BaAgSn (P-6m2, hexagonal)
functional: DFT-PBEsol
elastic stiffness c33: 29.14 GPa
elastic stiffness c44: 24.43 GPa
VRH Poisson's ratio: 0.276
polycrystalline longitudinal elastic wave velocity vl: 3.045 km/s
transverse acoustic velocity vT in polycrystalline form: 1.694 km/s
ΘD (elastic): 181.4 K

LaCuO2 (P63/mmc, hexagonal)
functional: WC
elastic stiffness c33: 215.2 GPa
elastic stiffness c44: 11.42 GPa
VRH Poisson's ratio: 0.387

α-magnesium hydride (P42/mnm, tetragonal), under 3 GPa
functional: DFT-PBEsol
elastic stiffness c33: 149.2 GPa
elastic stiffness c44: 39.89 GPa
VRH Poisson's ratio: 0.321
polycrystalline longitudinal elastic wave velocity vl: 7.929 km/s
transverse acoustic velocity vT in polycrystalline form: 4.074 km/s
ΘD (elastic): 641.7 K

TiNbCu3Al3 (P4mm)
functional: DFT-PBEsol
elastic stiffness c33: 172.1 GPa
elastic stiffness c44: 65.99 GPa
VRH Poisson's ratio: 0.309
polycrystalline longitudinal elastic wave velocity vl: 5.931 km/s
transverse acoustic velocity vT in polycrystalline form: 3.117 km/s
ΘD (elastic): 427.0 K

La2AgIn3 (P3m1)
functional: DFT-PBEsol
elastic stiffness c33: 75.34 GPa
elastic stiffness c44: 47.54 GPa
Drude plasma energy ħω_p averaged over directions: 1.521 eV
basal-plane Drude plasma energy ħω_p: 1.739 eV
orientation-averaged ρλ product: 92.21 10⁻¹⁶ Ω m²
in-plane ρλ product: 72.77 10⁻¹⁶ Ω m²

SnGe5C2 (R3m, rhombohedral)
functional: GFN1-xTB (tight binding)
elastic stiffness c33: 139.9 GPa
elastic stiffness c44: 23.67 GPa
VRH Poisson's ratio: 0.303
polycrystalline longitudinal elastic wave velocity vl: 4.344 km/s
transverse acoustic velocity vT in polycrystalline form: 2.309 km/s
ΘD (elastic): 286.0 K

V2Nb2CN (P3m1, trigonal)
functional: DFT-PBEsol
elastic stiffness c33: 435.8 GPa
elastic stiffness c44: 82.02 GPa
VRH Poisson's ratio: 0.292
polycrystalline longitudinal elastic wave velocity vl: 7.362 km/s
transverse acoustic velocity vT in polycrystalline form: 3.991 km/s
ΘD (elastic): 577.7 K

CaMgPd2Si2 (P-3m1)
functional: DFT-PBEsol
elastic stiffness c33: 107.6 GPa
elastic stiffness c44: 31.09 GPa
Drude plasma energy ħω_p averaged over directions: 5.674 eV
basal-plane Drude plasma energy ħω_p: 6.656 eV
Drude plasma energy ħω_p along the c axis: 2.826 eV
orientation-averaged ρλ product: 11.50 10⁻¹⁶ Ω m²

ScCuTe2 (P-421m, tetragonal)
functional: DFT-PBEsol
elastic stiffness c33: 79.66 GPa
elastic stiffness c44: 37.94 GPa
VRH Poisson's ratio: 0.274
polycrystalline longitudinal elastic wave velocity vl: 3.893 km/s
transverse acoustic velocity vT in polycrystalline form: 2.173 km/s
ΘD (elastic): 250.2 K

CsRbBr2F2 (I4mm, tetragonal)
functional: B3LYP+SOC
elastic stiffness c33: 30.63 GPa
elastic stiffness c44: 2.87 GPa
VRH Poisson's ratio: 0.344
polycrystalline longitudinal elastic wave velocity vl: 2.454 km/s
transverse acoustic velocity vT in polycrystalline form: 1.198 km/s
ΘD (elastic): 127.2 K

Ca4Zn (I4/mmm, tetragonal)
functional: DFT-HSE06
elastic stiffness c33: 31.94 GPa
elastic stiffness c44: 19.19 GPa
VRH Poisson's ratio: 0.190
polycrystalline longitudinal elastic wave velocity vl: 4.501 km/s
transverse acoustic velocity vT in polycrystalline form: 2.785 km/s
ΘD (elastic): 276.1 K

Ru7Rh2 (P-31m, trigonal)
functional: DFT-PBEsol
elastic stiffness c33: 684.0 GPa
elastic stiffness c44: 185.8 GPa
VRH Poisson's ratio: 0.234
polycrystalline longitudinal elastic wave velocity vl: 6.995 km/s
transverse acoustic velocity vT in polycrystalline form: 4.119 km/s
ΘD (elastic): 572.3 K

ZrNiAs (P63/mmc, hexagonal)
functional: DFT-PBEsol
elastic stiffness c33: 206.4 GPa
elastic stiffness c44: 89.05 GPa
VRH Poisson's ratio: 0.292
polycrystalline longitudinal elastic wave velocity vl: 5.859 km/s
transverse acoustic velocity vT in polycrystalline form: 3.176 km/s
ΘD (elastic): 422.1 K

LaRhSn3 (I4mm, tetragonal)
functional: DFT-PBEsol
elastic stiffness c33: 131.1 GPa
elastic stiffness c44: 19.86 GPa
VRH Poisson's ratio: 0.348
polycrystalline longitudinal elastic wave velocity vl: 3.908 km/s
transverse acoustic velocity vT in polycrystalline form: 1.887 km/s
ΘD (elastic): 217.6 K

MgTlO6Cl (P312)
functional: DFT-PBEsol
elastic stiffness c33: 174.8 GPa
elastic stiffness c44: 13.36 GPa
VRH Poisson's ratio: 0.375
polycrystalline longitudinal elastic wave velocity vl: 5.070 km/s
transverse acoustic velocity vT in polycrystalline form: 2.265 km/s
ΘD (elastic): 342.7 K

InB2AsSb2 (P3m1, trigonal)
functional: BEEF-vdW
elastic stiffness c33: 29.21 GPa
elastic stiffness c44: 0.57 GPa
VRH Poisson's ratio: 0.353

Ag2Cu2TiS4 (I-42m, tetragonal)
functional: PBE0
elastic stiffness c33: 81.01 GPa
elastic stiffness c44: 17.83 GPa
VRH Poisson's ratio: 0.321
polycrystalline longitudinal elastic wave velocity vl: 4.274 km/s
transverse acoustic velocity vT in polycrystalline form: 2.193 km/s
ΘD (elastic): 268.1 K

ScMo2Si2 (P4/mbm, tetragonal)
functional: DFT-PBEsol
elastic stiffness c33: 337.4 GPa
elastic stiffness c44: 113.9 GPa
VRH Poisson's ratio: 0.266
polycrystalline longitudinal elastic wave velocity vl: 7.047 km/s
transverse acoustic velocity vT in polycrystalline form: 3.979 km/s
ΘD (elastic): 534.1 K

CaIn2TiO6 (R3)
functional: DFT-PBEsol
elastic stiffness c33: 209.1 GPa
elastic stiffness c44: 56.30 GPa
VRH Poisson's ratio: 0.332
polycrystalline longitudinal elastic wave velocity vl: 6.517 km/s
transverse acoustic velocity vT in polycrystalline form: 3.270 km/s
ΘD (elastic): 472.0 K

MgGa2SiSb4 (I-42m, tetragonal)
functional: DFT-PBEsol
elastic stiffness c33: 69.21 GPa
elastic stiffness c44: 31.83 GPa
VRH Poisson's ratio: 0.285
polycrystalline longitudinal elastic wave velocity vl: 4.120 km/s
transverse acoustic velocity vT in polycrystalline form: 2.258 km/s
ΘD (elastic): 243.2 K

hexagonal La2O3 (P-3m1)
functional: DFT-PBEsol
elastic stiffness c33: 133.8 GPa
elastic stiffness c44: 64.57 GPa
VRH Poisson's ratio: 0.342
polycrystalline longitudinal elastic wave velocity vl: 5.192 km/s
transverse acoustic velocity vT in polycrystalline form: 2.547 km/s
ΘD (elastic): 337.9 K
measured: Debye temperature = 433 K

KLi2As (R3m, rhombohedral)
functional: DFT-PBEsol
elastic stiffness c33: 41.76 GPa
elastic stiffness c44: 2.69 GPa
VRH Poisson's ratio: 0.267

Hf3TiAl2C2 (P3m1, trigonal)
functional: DFT-PBEsol
elastic stiffness c33: 267.3 GPa
elastic stiffness c44: 108.7 GPa
VRH Poisson's ratio: 0.188
polycrystalline longitudinal elastic wave velocity vl: 5.769 km/s
transverse acoustic velocity vT in polycrystalline form: 3.575 km/s
ΘD (elastic): 469.2 K

ScTiRh (P4/nmm, tetragonal)
functional: DFT-PBEsol
elastic stiffness c33: 156.7 GPa
elastic stiffness c44: 44.13 GPa
Drude plasma energy ħω_p averaged over directions: 2.628 eV
basal-plane Drude plasma energy ħω_p: 2.786 eV
Drude plasma energy ħω_p along the c axis: 2.279 eV
orientation-averaged ρλ product: 15.41 10⁻¹⁶ Ω m²

Pd3In (P63/mmc, hexagonal)
functional: DFT-PBEsol
elastic stiffness c33: 284.4 GPa
elastic stiffness c44: 41.05 GPa
VRH Poisson's ratio: 0.382
polycrystalline longitudinal elastic wave velocity vl: 4.482 km/s
transverse acoustic velocity vT in polycrystalline form: 1.962 km/s
ΘD (elastic): 263.5 K

LaAu2Zn2B (P4/mmm, tetragonal)
functional: DFT-PBEsol
elastic stiffness c33: 181.1 GPa
elastic stiffness c44: 47.82 GPa
Drude plasma energy ħω_p averaged over directions: 4.025 eV
basal-plane Drude plasma energy ħω_p: 4.550 eV
Drude plasma energy ħω_p along the c axis: 2.684 eV
orientation-averaged ρλ product: 14.68 10⁻¹⁶ Ω m²

Lu3C2 (P-3m1, trigonal)
functional: DFT-PBEsol
elastic stiffness c33: 80.50 GPa
elastic stiffness c44: 14.56 GPa
VRH Poisson's ratio: 0.258
polycrystalline longitudinal elastic wave velocity vl: 3.316 km/s
transverse acoustic velocity vT in polycrystalline form: 1.894 km/s
ΘD (elastic): 238.1 K

InAl3NSb3 (R3m)
functional: DFT-PBEsol
elastic stiffness c33: 114.4 GPa
elastic stiffness c44: 21.70 GPa
VRH Poisson's ratio: 0.328
polycrystalline longitudinal elastic wave velocity vl: 4.331 km/s
transverse acoustic velocity vT in polycrystalline form: 2.190 km/s
ΘD (elastic): 248.7 K

Pt3SSe3Te2 (P3m1)
functional: rVV10
elastic stiffness c33: 36.59 GPa
elastic stiffness c44: 21.08 GPa
VRH Poisson's ratio: 0.278

Be5Ti (P6/mmm, hexagonal)
functional: HISS
elastic stiffness c33: 318.3 GPa
elastic stiffness c44: 188.1 GPa
VRH Poisson's ratio: 0.112
polycrystalline longitudinal elastic wave velocity vl: 10.82 km/s
transverse acoustic velocity vT in polycrystalline form: 7.150 km/s
ΘD (elastic): 1110 K

YPt3B2 (P6/mmm)
functional: DFT-PBEsol
elastic stiffness c33: 339.0 GPa
elastic stiffness c44: 97.03 GPa
Drude plasma energy ħω_p averaged over directions: 6.206 eV
basal-plane Drude plasma energy ħω_p: 4.629 eV
Drude plasma energy ħω_p along the c axis: 8.526 eV
orientation-averaged ρλ product: 8.967 10⁻¹⁶ Ω m²

PtMo2S3Se3 (P3m1, trigonal)
functional: rVV10
elastic stiffness c33: 46.65 GPa
elastic stiffness c44: 17.18 GPa
VRH Poisson's ratio: 0.254